Calculated properties

Within vdW-DF2, tetragonal TiTaNbRu3(110) surface in #99 (thickness t = 6.5 Å) is found to have a work function φ of 4.29 eV.

A cadmium atom occupying a magnesium lattice site (site 1 of 2) in tetragonal Mg3HfAu4 in #123 (1/12 substitution) was studied in r²SCAN+rVV10, where its substitution energy E_sub equals 0.71 eV.